Simulation summary

PET-MAD-S 1.6 (machine-learned potential) gives tetragonal Au-Cu compound AuCu<sub>4</sub> (space group I4/mmm, no. 139) a formation energy per atom of 0.0 eV atom⁻¹.